First-principles data

r²SCAN+U gives Cu5Ta3O10 [C2/m] a shear modulus of 27 GPa and a Young modulus of 74 GPa.

r2SCAN predicts that orthorhombic Ni2 P2 Rb1 [Cmcm, orthorhombic] has a shear modulus of 26 GPa and a Young modulus of 66 GPa.